{"compound": "β-Si3N4(0001) with 6.0 NH2 and 6.0 NH per nm²", "system": "1.50 nm² cell", "method": "HSE06//r2SCAN+rVV10", "valence-band maximum (VBM) of the upper half-slab on the absolute vacuum scale [eV]": -5.01, "CBM of the slab's upper half vs. vacuum [eV]": -0.63}
{"compound": "hydroxylated monoclinic HfO2(001), with 7.6 bridging OH per nm², after replacing 7.6 OH per nm² by Br", "system": "1.05 nm² cell", "method": "r2SCAN+rVV10", "valence-band maximum (VBM) of the upper half-slab on the absolute vacuum scale [eV]": -7.13, "CBM of the slab's upper half vs. vacuum [eV]": -3.68}